Computed values

crystal; space group; system; experiment; theory; remark; calculated bandgap energy [eV]
Ag5Cu; P4/mmm, #123; -; -; PBEsol+SOC; -; 0.0
In3PAsSb; Imm2; -; -; r²SCAN; doubtful: the gap is so narrow that the bands may be crossed or inverted; 0.1
YRhC2; Amm2; -; -; HSE06; -; 0.0
K2AuH5; I4mm, #107; -; -; PBEsol; -; 1.6
Ca4MnFeN4; Cm, #8; -; -; HSE06; "not the ground state; doubtful"; 0.7
Hf2TiS6; C2/m, #12; -; -; SOGGA11; -; 0.6
WGe; P213, #198; -4.5% [111] uniaxial strain, lateral dimensions fixed; -; MS-B86bl; -; 0.0
ordered Ca2CdSb0.5As0.5Bi; Cm, #8; -; -; evGW0@r2SCAN; -; 0.9
ordered In0.4Ga0.6Sb; I-4m2, #119; -; In0.4Ga0.6Sb (alloy, F-43m): band gap = 0.4 eV (polycrystal, 300 K, electrical and optical); r2SCAN+D3(BJ); -; 0.2
B3N2P; C222, #21; 6 GPa; -; HSE06; -; 2.4
RbAgZnO2; I4mm; -; -; HSE06; -; 1.0
La2PtCuP2; P-6m2, #187; -; -; PBEsol; -; 0.0